Simulation summary

formula, symmetry, system, theory, result
In3GaSb4 (indium gallium antimonide), I-42m, -, PET-OMat-S (machine-learned potential), enthalpy of formation -0.1 eV per atom
K2Li2SrP2 (potassium lithium strontium phosphide), R-3m, "(0001) plane strained biaxially by -3%, remaining dimensions unchanged", HSE12s, calculated bandgap energy 0.0 eV